Calculated properties

With DFT (LDA), we obtain for a sheet of BiSbTe3 an electron affinity of 4.52 eV.